We ran rev-vdW-DF2//r2SCAN+rVV10 on MoO2Cl2 adsorbed on a full inhibitor layer of aniline (bound by aniline → C6H6N* + H*; 1.4 per nm²) on dried a-SiO2 with strained, exposed Si sites and 1.4 free OH/nm² (cell footprint 1.45 nm²) (remark: not checked against measurements; one patch of a glass that a learned potential made; the slab has a lower form) and found that its ΔE_ads for the molecularly adsorbed state (negative = stable) is -0.58 eV. When RuO4 adsorbed on a full inhibitor layer of methanethiol (bound by MeSH → CH3S* + ½ H2; 6.3 per nm²) on bare Ru(0001) (1.57 nm² cell) is calculated with rev-vdW-DF2//r2SCAN+rVV10 (remark: not checked against measurements; the adsorbed precursor is ionized, so this holds only at about one per cell), the ΔE_ads for the molecularly adsorbed state (negative = stable) is -1.27 eV.